DFT results

At the HSE06+BSE level, NaZrPO5 (C2/c) (+3.6% biaxial strain in the (001) plane) shows a median optical transition energy of 8.762 eV.
At the DFT-HSE06 level, Co4Pt5In (P4/mmm) (remark: doubtful: the cell isn't fully relaxed) shows an E_f of -0.50 eV/atom.
According to DFT-r2SCAN, LaVS4 (I41/a) has a hole effective mass (harmonic mean over directions) of 1.555 m0, a G_VRH of 17.31 GPa, a VRH Young's modulus of 47.65 GPa, a C11 of 92.00 GPa and a C12 of 52.84 GPa.
According to DFT-r2SCAN, Mg4HgS4Te (Cm, No. 8) has a mean bond length between the Mg site and its 4 nearest neighbours of 2.504 angstrom.
According to rMS-RPBEl, Cd6LaSc (P4/mmm, No. 123) has a computed bandgap energy of 0.00 eV.
At the DFT-PBEsol level, Fe3Ni5 (R-3m, No. 166) shows a magnetic moment per atom of 1.33 μB per atom.
According to r2SCAN+rVV10, ZrSnSSe3 (Cm) has a mean bond length between the Zr site and its 6 nearest neighbours of 2.686 angstrom.
At the HSE06+D3(BJ) level, C4H10N2S4 (P2_1/c, No. 14) (+1.5% shear strain between [010] and [001]) shows a computed bandgap energy of 1.33 eV.
According to WC, CN (Pnnm, No. 58) has a volume of 6.1 A^3/atom.
At the LDA+U level, Dy2CuGa (P4/mmm, No. 123) (-1.5% uniaxial strain along [001]) (remark: not the ground state) shows a magnetic moment per atom of 2.61 μB per atom.
At the DFT-r2SCAN level, Au2CdSiS4 (I-42m) shows an E_f of -0.38 eV/atom.
At the DFT-HSE06 level, BSiAsN4 (R3) shows a volume of 12.8 A^3/atom.
According to DFT (LDA), W2CrSe4Te2 (P3m1) (at 8 GPa) has a computed Eg (direct) of 0.774 eV.
According to r2SCAN+D3(BJ), In2O2ClBr (Pmm2, No. 25) has a computed Eg (direct) of 2.867 eV.
At the r2SCAN+D3(BJ) level, C8H8N2O2 (C2/c) (remark: without LO-TO splitting) shows a top zone-centre optical mode of 3208 cm-1.
At the DFT-HSE06 level, Cd2SnSe3S (Cm) (Cm order with 50% unlike pairs) shows a density ρ of 5.085 g/cc, a mean distance to the closest neighbouring atom of 2.515 angstrom, a lattice parameter a of 11.91 angstrom, a unit cell dimension b of 8.125 angstrom, a lattice parameter c of 8.271 angstrom and a conventional unit cell angle β of 90.71 deg.